DFT results

| Compound | Space group | System | Functional | Remark | ¹⁴N Fermi contact hyperfine constant [MHz] | ¹⁴N anisotropic hyperfine constant b (A∥ = a + 2b) [MHz] |
|---|---|---|---|---|---|---|
| beta-Si3N4 | P63/m | interstitial H next to interstitial H, charge -1, spin 1/2, about Cs symmetry, nucleus: N with 3 Si at 1.70 to 1.74 Å, 1.74 Å from the atom with the most spin | r2SCAN on HSE06 geometries | this charge is never the stable one; in a test radical the isotropic part was over 25% off the all-electron value | 67.1 | 3.18 |